Calculated properties

| Compound | Symmetry | Case | Functional | Remark | Calculated E_gap [eV] |
|---|---|---|---|---|---|
| Pt2Ni5Ga2 | C2/m | (100) surface, 10.5 Å film | OFR2 | - | 0.00 |
| Ta2VRu5 | Pbam | (100) surface, 10.7 Å film | hybrid DFT (HSE06) | - | 0.00 |
| Sr2PdAg3Ga4 | P-4m2 | - | hybrid DFT (HSE06) | - | 0.00 |
| Ti2GeSi3 | Pmm2 | - | DFT (r2SCAN) | - | 0.00 |
| Fe2CoNi | R3m | - | DFT (LDA) | - | 0.00 |
| Ag3BrI2 | Imm2 | - | HSEsol | - | 2.27 |
| ScSe2 | C2/m | (001) surface, 10.4 Å film | hybrid DFT (HSE06) | - | 1.79 |
| (110)-oriented ZrCd surface | P4/nmm | 6.5 Å thick layer | DFT (r2SCAN) | - | 0.00 |
| Sb2S2Te | R3m | two-dimensional (2D) nanosheet, 2-layer slab | HISS | - | 0.62 |
| BaAs | P-1 | - | rMS-RPBEl | - | 0.22 |
| MgCdZn2Se4 | Cm | - | DFT-PBEsol | - | 0.90 |
| KScSe2 | - | (11-20) thin film, thickness t ≈ 14 Å (ordered-cell indices) | hybrid DFT (HSE06) | - | 2.38 |
| SrN6 | Fddd | - | DFT-PBEsol | - | 3.63 |
| zirconium monotelluride | P4/nmm | - | HSE06+D3(BJ) | - | 0.00 |
| La2Sc2BiSb | I4mm | - | hybrid DFT (HSE06) | - | 0.00 |
| Ti4CO5 | C2/m | - | HISS | - | 0.00 |
| BaHfAsPO8 | Cm | - | DFT-PBEsol | - | 4.37 |
| CmPd3 | Pm-3m | (111) surface, 4.7 Å film | hybrid DFT (HSE06) | not the ground state | 0.00 |
| (11-20)-oriented calcium nitride chloride surface | P6_3/mmc | 7.2 Å thick layer | hybrid DFT (HSE06) | - | 2.15 |
| Pb4Cd2O4BrCl3 | P1 | - | B3PW91 | - | 3.67 |
| Sn3GeC4 | Cm | - | hybrid DFT (HSE06) | doubtful | 0.52 |
| rhenium ditelluride | P-1 | two-dimensional (2D) nanosheet, 2-layer slab | HSE12 | - | 1.41 |
| HfTi3C2N2 | R3m | (11-20) surface, 7.7 Å film | hybrid DFT (HSE06) | - | 0.00 |
| (100)-oriented Mg3ZnO4 surface | Imm2 | 3.5 Å thick layer | DFT (r2SCAN) | - | 2.81 |